First-principles data

Within DFT (PBEsol), the (111) facet of antifluorite dimagnesium stannide (7.8 Å film) is found to have an electron affinity χ of 3.11 eV.

A free-standing 2D crystal of Sb2SSeTe in R3m (2 layers) was studied in DFT (LDA) (remark: doubtful), where its electron affinity χ equals 5.60 eV.